With LDA, we obtain for aluminum and titanium co-doped monoclinic HfO2 (P21/c) on 6.25% and 3.12% of cation sites respectively, with 1.56% of O sites vacant for charge compensation (σ = 0, single SQS configuration, Hf29Al2TiO63) (remark: not checked against measurements) a one third of the trace of the optical dielectric tensor of 4.93.
With LDA, we obtain for polar o-ZrO2 (Pca2_1) with a cation sublattice that is 12.5% Ta and 3.12% vacant, the vacancies compensating the Ta (σ = 0, single SQS configuration, Zr27Ta4O64) (remark: not checked against measurements) a one third of the trace of the optical dielectric tensor of 5.58.
Calculations on monoclinic (P21/c) Hf0.5Zr0.5O2 with Ti on 6.25% of the cation sites (stress-free, one quasi-random Hf15Zr15Ti2O64 cell) with r²SCAN+rVV10 (remark: not checked against measurements) yield a one third of the trace of the optical dielectric tensor of 4.85.
Calculations on aluminum and silicon co-doped monoclinic Hf0.5Zr0.5O2 (P21/c) on 6.25% and 3.12% of cation sites respectively, with 1.56% of O sites vacant for charge compensation (σ = 0, single SQS configuration, Zr15Hf14Al2SiO63) with HSE06 (remark: not checked against measurements) yield a one third of the trace of the optical dielectric tensor of 4.25.
Calculations on tetragonal (P42/nmc) HfO2 with Y on 6.25% of the cation sites and compensating vacancies on 1.56% of the O sites (clamped to the polar phase's (111) plane at +1% biaxial strain, in its own lowest orientation, one quasi-random Hf30Y2O63 cell) with PBEsol (remark: not checked against measurements; the tetragonal cell is distorted, and is tetragonal only on average) yield a one third of the trace of the optical dielectric tensor of 5.07.
With PBEsol, we obtain for tetragonal (P42/nmc) Hf0.5Zr0.5O2 with Ge on 3.12% of the cation sites and uncompensated vacancies on 1.56% of the O sites (stress-free, one quasi-random Zr16Hf15GeO63 cell) (remark: not checked against measurements) a one third of the trace of the optical dielectric tensor of 5.45.
With r2SCAN, we obtain for polar orthorhombic (Pca21) ZrO2 with Sr on 9.38% of the cation sites and compensating vacancies on 4.69% of the O sites (stress-free, one quasi-random Zr29Sr3O61 cell) (remark: not checked against measurements) a one third of the trace of the optical dielectric tensor of 4.80.
Calculations on polar o-HfO2 co-doped on the cation sublattice with Ga (12.5%) and Nb (12.5%) (σ = 0, single SQS configuration, Hf24Ga4Nb4O64) with r²SCAN+rVV10 (remark: not checked against measurements) yield a one third of the trace of the optical dielectric tensor of 4.90.
With r2SCAN, we obtain for the polar Pca2₁ phase of HfO2 with 3.12 cat.% Cd and compensating vacancies on 1.56% of O sites (σ = 0, single SQS configuration, Hf31CdO63) (remark: not checked against measurements) a one third of the trace of the optical dielectric tensor of 4.68.
With LDA, we obtain for tetragonal (P42/nmc) HfO2 with Gd on 6.25% of the cation sites and F on 3.12% of the anion sites (stress-free, one quasi-random Hf30Gd2O62F2 cell) (remark: not checked against measurements; the tetragonal cell is distorted, and is tetragonal only on average) a one third of the trace of the optical dielectric tensor of 5.08.
With r²SCAN+rVV10, we obtain for tetragonal (P42/nmc) HfO2 with Al on 6.25% of the cation sites and V on 6.25% of the cation sites (stress-free, one quasi-random Hf28Al2V2O64 cell) (remark: not checked against measurements; the tetragonal cell is distorted, and is tetragonal only on average) a one third of the trace of the optical dielectric tensor of 4.76.
With LDA, we obtain for Ti-doped t-HfO2 (P42/nmc, 6.25% Ti on cation sites) (polar-phase (001) in-plane lattice, ε∥ = -3%, this phase in its lowest-energy epitaxial orientation, single quasirandom Hf30Ti2O64 supercell) (remark: not checked against measurements; the tetragonal cell is distorted, and is tetragonal only on average) a one third of the trace of the optical dielectric tensor of 5.26.